Simulation summary

hexagonal Mg2PCl (space group P-6m2) / PET-MAD-S 1.6 (machine-learned potential) (remark: without LO-TO splitting) / highest-frequency Γ mode without LO–TO splitting: 348 cm-1
Sn2SiGe3 (space group Imm2), +0.5% biaxial strain in the (001) plane / PET-OMat-S (machine-learned potential) / V/N: 27 Å³ per atom
monoclinic TiSi2O6 (space group C2) / DFT-PBE (remark: doubtful) / me*: 5.29 m_e
tetragonal BePb4SSe4 (space group I4mm) / rev-vdW-DF2 / me*: 0.35 m_e
orthorhombic FeNiB2 (space group Amm2), (001) in-plane biaxial strain of -1% / DFT-PBEsol / magnetic moment per atom: 0.2 μB/atom
monoclinic Ta2Mo2SeTe7 (space group Pm), (001) in-plane biaxial strain of +1.5% / rVV10 / V/N: 27 Å³ per atom
In3Te4 (space group R-3m) / PBE+D3(BJ) / calculated energy band gap: 0.0 eV
PbMnCl2I2, ultrathin sheet, both in-plane lattice constants changed by +1.2% / DFT-PBEsol / direction-averaged hole mass mh (harmonic mean): 1.938 m_e / maximum site-projected spin moment: 4.412 μ_B / strain energy per atom: 1.230 meV per atom / average in-plane stress (tensile positive): 0.393 N/m